{"formula": "C11H16N2O2S", "sg": "No. 2", "xc": "r²SCAN+rVV10", "shortest C–H bond length [Å]": 1.08, "shortest C–C distance [Å]": 1.39, "shortest C–N bond length [Å]": 1.40, "shortest O–S bond length [Å]": 1.44}
{"formula": "Ag3SF6", "sg": "No. 36", "xc": "r²SCAN+rVV10", "mean atomic volume [Å³ per atom]": 14.4}
{"formula": "Rb2Nd2PaSe6", "sg": "No. 12", "xc": "r²SCAN+rVV10 shifted to the HSE06 gap", "remark": "4f levels left out", "calculated energy difference ΔE (absorption onset minus band gap) [eV]": 0.06, "direct absorption onset at α = 10 μm⁻¹ [eV]": 4.25, "linear absorption coefficient (direct transitions, 589 nm) [per μm]": 1.3, "ideal PCE at 0.5 μm absorber thickness (direct transitions only) [%]": 15.6}
{"formula": "LaAu6In2", "sg": "No. 71", "xc": "r2SCAN", "DOS(EF) (with SOC) [per eV per atom]": 0.34}
{"formula": "Th5Pb4", "sg": "No. 193", "xc": "r2SCAN", "density of electronic states at εF [per eV per atom]": 0.64}
{"formula": "CaAlGe2", "sg": "No. 164", "xc": "r2SCAN", "average interband ε₂ between 800 and 2500 nm": 3.8}
{"formula": "Sn2(OH)2Cl6·5H2O", "sg": "No. 15", "xc": "r²SCAN+rVV10", "electric field gradient Vzz at Sn [×10²¹ V/m²]": 6.62, "ηQ(Sn)": 0.26}
{"formula": "silver(I) phosphate (Ag3PO4)", "sg": "No. 15", "xc": "r2SCAN", "ratio of bulk to shear moduli (K/G)": 6.49, "compressional wave velocity [km s⁻¹]": 4.02, "transverse wave speed cT [km s⁻¹]": 1.44, "average speed of sound [km s⁻¹]": 1.63, "Debye temp. [K]": 202, "minimum lattice thermal conductivity [W/(m K)]": 0.66}
{"formula": "BaPuTi2O6", "sg": "No. 47", "xc": "r²SCAN+U", "unsigned on-site spin magnetic moment (Pu, w/ SOC) [Bohr magnetons]": 4.51, "unsigned on-site spin magnetic moment (Ti, w/ SOC) [Bohr magnetons]": 0.35, "total spin magnetic moment with spin-orbit coupling [μB per formula unit]": 5.85}
{"formula": "Li8CdTl3", "sg": "Cm", "xc": "r2SCAN", "bulk resistivity times mean free path along the axis where the product is largest [×10⁻¹⁶ Ω m²]": 19.9}
{"formula": "Ca2IrGa2", "sg": "C2/c", "xc": "r2SCAN", "DOS(EF) (with SOC) [per eV per atom]": 0.62}
{"formula": "La2Ir9Al16", "sg": "No. 71", "xc": "r2SCAN", "imaginary part of the interband dielectric function at 3 eV": 13, "imaginary part of the interband dielectric function at 5 eV": 9.5}
{"formula": "TlAcSn2Cl8", "sg": "P-1", "xc": "r²SCAN+rVV10", "thallium 6s occupation number per atom": 1.9, "VBM-referenced center of mass of the occupied Tl 6s partial DOS [eV]": -3.49, "thallium 6p occupation number per atom": 0.8, "actinium 6d occupation number per atom": 1.5, "actinium 5f occupation number per atom": 0.4, "VBM-referenced center of mass of the occupied Ac 5f partial DOS [eV]": -2.23}
{"formula": "Li6CoFe(CO3)2(PO4)2", "sg": "No. 6", "xc": "r²SCAN+U", "mh* (∥ a) [m₀]": 3.0}
{"formula": "Nb2Ir2In", "sg": "No. 127", "xc": "r2SCAN", "reflectivity for light of wavelength 450 nm [%]": 53, "reflectivity for light of wavelength 550 nm [%]": 56, "reflectivity for light of wavelength 633 nm [%]": 58, "reflectivity for light of wavelength 650 nm [%]": 58}
{"formula": "KCu2H3P2O8F2", "sg": "No. 12", "xc": "r2SCAN", "ratio of bulk to shear moduli (K/G)": 1.85, "compressional wave velocity [km s⁻¹]": 4.95, "transverse wave speed cT [km s⁻¹]": 2.77, "average speed of sound [km s⁻¹]": 3.09, "Debye temp. [K]": 413, "minimum lattice thermal conductivity [W/(m K)]": 1.2}
{"formula": "Nb2CoGa3", "sg": "No. 194", "xc": "r2SCAN", "bulk resistivity times mean free path along the axis where the product is largest [×10⁻¹⁶ Ω m²]": 57.4}
{"formula": "Cr2Ti7O17", "sg": "P-1", "xc": "HSE06", "maximum magnitude of the atomic-sphere moment μ(Cr) [Bohr magnetons]": 2.40}
{"formula": "Pd7Ge2Bi", "sg": "No. 139", "xc": "r2SCAN", "ħω_p (intraband, unscreened) [eV]": 4.74, "unscreened plasma energy (minimum over polarisation directions) [eV]": 4.28, "energy of the lowest plasmon mode [eV]": 13.27, "quasi-static Q_LSPR (−ε1/ε2) at 633 nm": 0.25, "solar absorptance αs (opaque) [%]": 38, "visible light transmittance of a 10 nm film [%]": 24}
{"formula": "Lu11Y5O24", "sg": "C2", "xc": "r2SCAN", "stiffness coefficient c44 [GPa]": 81.5, "stiffness coefficient c55 [GPa]": 60.5, "stiffness coefficient c66 [GPa]": 79.8, "stiffness coefficient c15 [GPa]": -0.2, "stiffness coefficient c25 [GPa]": 0.0, "stiffness coefficient c35 [GPa]": 0.0}
{"formula": "AlCrS3", "sg": "No. 62", "xc": "r²SCAN shifted to the HSE06 gap", "n (E ∥ a, λ = 589 nm)": 2.50, "refractive index at 589 nm for light polarized along b": 2.64, "index of refraction for c-polarized light (589 nm)": 2.52}
{"formula": "Ba5AlMo2O11", "sg": "Pnma", "xc": "r²SCAN+U", "shortest Al–O bond length [Å]": 1.74, "shortest Mo–O bond length [Å]": 1.84, "shortest Ba–O bond length [Å]": 2.51}
{"formula": "BaPdIn", "sg": "No. 12", "xc": "r2SCAN", "CIE 1976 lightness": 79, "CIE a*": 0.00, "yellowness (b*)": 10, "chroma C*": 10}
{"formula": "K2SeCl2F4", "sg": "No. 139", "xc": "r2SCAN", "mean atomic volume [Å³ per atom]": 19.9}
{"formula": "Na4Np3PuS8", "sg": "R-3m", "xc": "r2SCAN", "average Bader volume per Na atom [Å3]": 9.6, "average Bader volume per Np atom [Å3]": 20.9, "average Bader volume per Pu atom [Å3]": 20.7, "average Bader volume per S atom [Å3]": 32.8}
{"formula": "Tl2MgNp3O12", "sg": "No. 12", "xc": "r2SCAN", "distance to the convex hull [meV/atom]": 65, "cohesion energy [eV/atom]": 5.42, "mass density [g/cm^3]": 7.02, "formation energy with SOC [eV/atom]": -2.507}
{"formula": "Mg6AuSn2", "sg": "No. 71", "xc": "r2SCAN", "bulk resistivity times mean free path along the axis where the product is largest [×10⁻¹⁶ Ω m²]": 20.3}
{"formula": "K3Pm2YSe6", "sg": "No. 12", "xc": "r²SCAN+rVV10 shifted to the HSE06 gap", "RI (λ = 589 nm, ⊥ ab plane)": 2.31, "refractive index at 589 nm for light polarized along b": 2.49, "n (E ∥ a, λ = 589 nm)": 2.49}
{"formula": "Na5SbS4Br2", "sg": "No. 38", "xc": "r²SCAN+rVV10", "b-axis hole mass mh,b [m₀]": 0.97, "hole effective mass along the c axis [m₀]": 2.5, "mh* (∥ a) [m₀]": 26}
{"formula": "La6Si2PBr3", "sg": "No. 12", "xc": "r²SCAN+rVV10", "shortest La–P bond length [Å]": 2.93, "shortest La–Si bond length [Å]": 2.96, "shortest La–Br bond length [Å]": 3.25}
{"formula": "FrVBr3", "sg": "No. 194", "xc": "HSE06", "calculated direct band gap [eV]": 4.17, "calculated band gap including spin-orbit coupling [eV]": 4.07}
{"formula": "SrPdZn3", "sg": "Cmcm", "xc": "r2SCAN", "calculated energy gap [eV]": 0.00}